First-principles data

Crystal & Symmetry & Theory & Remark & Formation energy from the elements [eV/atom] \\
\hline
Hf$_{2}$ZrVN$_{4}$ & P4mm & PET-OMat-S (machine-learned potential) & not the ground state & -1.6 \\